Computed values

clean AlAs(001)-c(4×4)β, neutral In atom on Al's site, 1.28 nm² cell by r²SCAN+rVV10 → average In–host bond length for In in the third atomic layer 2.65 Å, fifth-layer mean In–host bond length 2.61 Å, mean length of the In atom's bonds to the host (in the seventh atomic layer) 2.61 Å, average In–host bond length, ninth atomic layer 2.60 Å